First-principles data

Calculations on Cs2AuI in Fm-3m with HSE06+BSE yield a binding energy of the lowest direct exciton of 0.911 eV, an energy of the lowest bright exciton of 2.711 eV and a refractive index at 589 nm with excitons of 2.392.
With r²SCAN, we obtain for rock-salt InP a lattice constant a of 5.500 Å, a density of 5.821 g/cm³, a mean distance to the nearest neighbour of 2.750 Å and a mean distance from P to its 6 nearest neighbours of 2.750 Å. In experiments on InP (F-43m), the density is 4.787 g/cm³ (300 K).
With PET-OMat-S (machine-learned potential), we obtain for RuAu in P4/nmm a lowest optical phonon at the zone centre (negative if imaginary) of 58.90 cm⁻¹.
Calculations on Ga4AlAs3N2 in C2 (P = 16 GPa) with HSE06 yield a calculated band gap of 1.49 eV.
Calculations on FeSi2 in P4/mmm (-1% axial strain in the [001] direction) with LAK yield a density of states within about 0.2 eV of the Fermi level of 0.371 states/eV per atom, a mean Fermi velocity of 2.620 10⁵ m/s, an energy relative to the unstrained cell of 1.785 meV/atom and a uniaxial stress, positive in tension of -4.655 GPa.
With LDA, we obtain for SrAuSn in P4/nmm (remark: doubtful: it includes the strain energy of another functional's geometry) an energy of formation of -0.67 eV/atom.
With PBEsol, we obtain for Ca4Al3GaO10 in C2/m an energy of formation of -2.91 eV/atom.
With PBEsol, we obtain for ordered Ga0.8Al0.2As in I-4 a hole mass (harmonic mean over directions) of 0.107 m_e, a shear modulus (Hill average) of 42.38 GPa, a Young's modulus (Hill average) of 105.8 GPa, a Poisson's ratio (Hill average) of 0.248 and a Vickers hardness (empirical estimate) of 6.400 GPa.
With SOGGA11, we obtain for RbMgH2F in P4/mmm (uniaxially strained by +2.25% along [110], zero transverse strain) an energy relative to the unstrained cell of 1.055 meV/atom and a uniaxial stress, positive in tension of 1.307 GPa.
Calculations on ordered Ga2Se0.5S2.5 in Cm with r²SCAN+D3(BJ) yield a mean electron mass of 0.28 m_e.
With HLE16, we obtain for Y2Cl2I3Br in P1 a calculated band gap of 3.35 eV.
With PBEsol, we obtain for TiTaGe2 in Pmmm a lowest optical phonon at the zone centre (negative if imaginary) of 96.20 cm⁻¹.